Compound & System & Method & Remark & Activation enthalpy at 298 K (from separated reactants, singlet path) [kJ/mol] \\
\hline
gas-phase protolysis Sc(MeCp)3 + HCOOH → Sc(HCOO)(MeCp)2 + MeCpH & MeCpH: 1-methylcyclopentadiene & r2SCAN-D4//ωB97X-D3(BJ) & the same calculation in ωB97M-V missed its lab check on activation energies & -68.7 \\